Calculated properties

Pd4PtNiGe3 (P1, triclinic), neutral platinum-on-germanium antisite (site 3 of 3), 27-atom cell, μ_i = μ_i(pure element) by N12 (remark: doubtful: it includes the strain energy of another functional's geometry) -> energy of formation 3.25 eV
GeSi5 (P2/c, monoclinic), neutral silicon-on-germanium antisite, supercell size: 48 atoms, chemical potential limit: Ge-rich by r2SCAN meta-GGA -> energy of formation -0.03 eV
hexagonal LaH3O3 (P6_3/m, hexagonal), neutral hydrogen monovacancy, 28-atom cell, μ_i = μ_i(pure element) by HSE06 hybrid DFT (remark: doubtful: it includes the strain energy of another functional's geometry) -> energy of formation 2.82 eV
Ti5Ge3N (P63/mcm), neutral N vacancy, 36-atom cell, from the pure elements by r2SCAN meta-GGA -> energy of formation 2.85 eV
NbMn8Ru3 (P3m1, trigonal), neutral manganese-on-ruthenium antisite (next to 12 Mn, 1 Nb and 3 Ru), 36-atom cell, μ_i = μ_i(pure element) by PET-OMat-S (machine-learned potential) -> energy of formation 0.20 eV
Ba3ScPb2O9 (P-3m1, trigonal), neutral lead monovacancy, 30-atom cell, μ_i = μ_i(pure element) by SG4 (remark: doubtful: the cell, or its vacuum, may be too small for this result) -> energy of formation 8.61 eV
BaGa (P63/mmc), neutral Ga vacancy, 24-atom cell, Ba-rich by PET-OMAD-S (machine-learned potential) -> energy of formation 0.06 eV
In8PAs6Sb (Cm, monoclinic), neutral arsenic monovacancy (site 2 of 6), 32-atom cell, μ_i = μ_i(pure element) by DFT (PBEsol) (remark: doubtful: it relaxed to a cell whose proportions differ from the given one's by over 8%) -> energy of formation 2.19 eV
RhPtCu2 (P4/mmm, tetragonal), neutral platinum monovacancy, 32-atom cell, μ_i = μ_i(pure element) by r2SCAN meta-GGA -> energy of formation 1.60 eV
B5N3P2 (R3m, rhombohedral), neutral nitrogen monovacancy (site 3 of 3), 40-atom cell, μ_i = μ_i(pure element) by r2SCAN meta-GGA (remark: doubtful) -> energy of formation 3.46 eV
La5B2N4O2 (P-1, triclinic), neutral boron monovacancy, 26-atom cell, μ_i = μ_i(pure element) by HSE06 hybrid DFT (remark: doubtful: it includes the strain energy of another functional's geometry) -> energy of formation 3.18 eV
Nb3Cr (Fm-3m, cubic), neutral niobium monovacancy (next to 4 Cr and 4 Nb), supercell size: 32 atoms, chemical potential limit: Nb-rich by PET-MAD-S 1.6 (machine-learned potential) -> energy of formation 3.24 eV